{"formula": "ZrB2", "sg": "P6/mmm", "case": "Sb migration by the vacancy mechanism, on Zr's site, paired with a vacancy of Zr", "xc": "r²SCAN", "remark": "not checked against measurements; an upper bound; activation energies built on it missed their lab check", "migration barrier (within the (001) plane) [eV]": 4.83, "upper bound on the migration barrier (in all three dimensions) [eV]": 8.55, "top of the highest hop in which the guest moves (above the lowest guest-vacancy pair) [eV]": 0.73}